Calculated properties

We ran r²SCAN on the (1 0 1) surface of SnAuK in Pnma and found that its surface energy is 0.24 J m-2.